Simulation summary

* CuFeSb [P4/nmm], (100) surface, t_film = 7.7 Å: HSE06 density of states within about 0.2 eV of the Fermi level 0.190 states/eV per atom, spin polarisation near the Fermi level 30.58 %, largest spin moment on one atom 3.258 μB
* CaMg2Cu4, film with its surfaces parallel to the (100) planes, approximately 13 Å thick, indexed in the ordered unit cell, with Ag on the outermost Cu sites: MS-B86bl density of states within about 0.2 eV of the Fermi level 0.417 states/eV per atom
* SrMg4Ag2 [P4_2/mnm], (001) surface, t_film = 4.6 Å: HSE06 (remark: doubtful) density of states within about 0.2 eV of the Fermi level 0.342 states/eV per atom
* MgPtIn [F-43m], (110) surface, t_film = 8.9 Å: HSE06 density of states within about 0.2 eV of the Fermi level 0.360 states/eV per atom
* MnGe [P6/mmm], (10-11) surface, 10.8 Å film: r²SCAN density of states within about 0.2 eV of the Fermi level 0.465 states/eV per atom, spin polarisation near the Fermi level -3.11 %, largest spin moment on one atom 3.712 μB
* Ta3Mo4, (001) film, about 11 Å thick ({100} on the underlying cubic axes), with Nb for the outermost Mo: PBEsol density of states within about 0.2 eV of the Fermi level 1.149 states/eV per atom
* HfCuZn [P-6m2], (11-20) surface, t_film = 12.8 Å: LDA density of states within about 0.2 eV of the Fermi level 0.860 states/eV per atom
* Pd4Au [Immm], (001) surface, t_film = 13.9 Å: PBEsol density of states within about 0.2 eV of the Fermi level 1.924 states/eV per atom
* Pt6Cu5Sb, film with its surfaces parallel to the (001) planes, ~12 Å thick, indexed on the ordered crystal's axes: SOGGA density of states within about 0.2 eV of the Fermi level 0.478 states/eV per atom
* Cu3Au-type MnPt3, (311) surface, t_film = 7.0 Å: LDA density of states within about 0.2 eV of the Fermi level 1.063 states/eV per atom, spin polarisation near the Fermi level 15.14 %, largest spin moment on one atom 4.046 μB
* TiW [Cmme], (010) surface, 6.8 Å film: PBEsol density of states within about 0.2 eV of the Fermi level 1.564 states/eV per atom
* PtAuCuIn [I-4m2], (100) surface, t_film = 8.0 Å: r2SCAN+SOC density of states within about 0.2 eV of the Fermi level 0.336 states/eV per atom
* Ca3IrAl3Si2 [P-62m], (10-10) surface, 17.8 Å film: r²SCAN density of states within about 0.2 eV of the Fermi level 0.585 states/eV per atom
* Ca2Pd6As3 [P-62m], (10-10) surface, t_film = 6.3 Å: HSEsol density of states within about 0.2 eV of the Fermi level 0.504 states/eV per atom
* InSbTe4 [C2/m]: r²SCAN density of states within about 0.2 eV of the Fermi level 0.533 states/eV per atom
* PtZnIn [F-43m], (110) surface, t_film = 6.5 Å: r²SCAN density of states within about 0.2 eV of the Fermi level 0.465 states/eV per atom